Task: estimate the GGA-PBEsol result for the band of the antisymmetric Si-Cl stretch of Cl bonded to Si (one mode per cell) at the reacting site after the step SiH2Cl2(g) → SiHCl2* + H* (at two neighbouring top atoms (bare Si and bare Si)) on (111)-oriented silicon with hydrogen surface termination outside the reaction site (1.2 nm² surface cell) (remark: not checked against measurements; the product may have lower forms).
Answer: out-of-plane IR intensity per cell 0.0 km/mol

Q: What does rev-vdW-DF2 give for the band of the bend of OH bonded to Si (the highest in wavenumber of 3 such; one mode per cell) at the reacting site before the step O-H* + SiMe3Cl → O-SiMe3* + HCl on amorphous SiO2 with 4.1 OH per nm² (1.5 nm² cell) (remark: not checked against measurements; one small patch, and a learned potential made the glass)?
A: The out-of-plane IR intensity per cell is 12 km/mol.